HgMn₄S₂Te₃ (R3m) (using the HgZn₄S₂Te₃ cell parameters) was studied in optB86b-vdW, where its density of states N(E) averaged over approximately EF ± 0.2 eV equals 0.583 states/eV per atom, its spin polarization ratio near the Fermi energy equals -41.32 % and its largest local magnetic moment (spin contribution) equals 4.237 μ_B.
Heusler ZrPd₂Al was studied in SCAN, where its density of states N(E) averaged over approximately EF ± 0.2 eV equals 0.624 states/eV per atom and its average Fermi velocity equals 4.464 10⁵ m/s.
YScAu₄ (C2/m) was studied in SG4, where its density of states N(E) averaged over approximately EF ± 0.2 eV equals 0.358 states/eV per atom.
CuNiO₂ (C2/m) (under biaxial strain of +1% in the (001) plane, other dimensions fixed) was studied in N12, where its density of states N(E) averaged over approximately EF ± 0.2 eV equals 0.320 states/eV per atom, its average Fermi velocity equals 2.409 10⁵ m/s, its spin polarization ratio near the Fermi energy equals 89.69 %, its largest local magnetic moment (spin contribution) equals 1.061 μ_B, its energy difference ΔE with respect to the unstrained lattice equals 1.904 meV atom⁻¹ and its half-trace of the in-plane stress tensor (compression negative) equals 3.857 GPa.
Within SCAN, Ta₂Ti₂CN₃ (P3m1) (using the Ta₂W₂CN₃ cell parameters) is found to have a density of states N(E) averaged over approximately EF ± 0.2 eV of 0.344 states/eV per atom, a spin polarization ratio near the Fermi energy of 34.01 % and a largest local magnetic moment (spin contribution) of 0.697 μ_B.
La₄Ga₂N (I4/mmm) was studied in DFT-LDA, where its density of states N(E) averaged over approximately EF ± 0.2 eV equals 0.703 states/eV per atom.
Within r²SCAN, TiPdS₂ (P6̄m2) is found to have a density of states N(E) averaged over approximately EF ± 0.2 eV of 0.870 states/eV per atom, an average Fermi velocity of 2.277 10⁵ m/s, a ħω_p (directional average) of 3.093 eV, an unscreened plasma energy in the basal plane of 2.632 eV, a ħω_p,c of 3.853 eV and a ⟨ρλ⟩ (orientational average) of 15.33 10⁻¹⁶ Ω m².
When unstrained CoNi3 (Fm-3m) is measured, the ordered moment is 1.9 μB (for Co, neutron diffraction). Within HSE, CoNi₃ (R3̄m) ((0001)-plane biaxial strain: +2.4%) is found to have a density of states N(E) averaged over approximately EF ± 0.2 eV of 0.394 states/eV per atom, a spin polarization ratio near the Fermi energy of -43.07 %, a largest local magnetic moment (spin contribution) of 2.019 μ_B, an energy difference ΔE with respect to the unstrained lattice of 14.29 meV atom⁻¹ and a half-trace of the in-plane stress tensor (compression negative) of -1.337 GPa.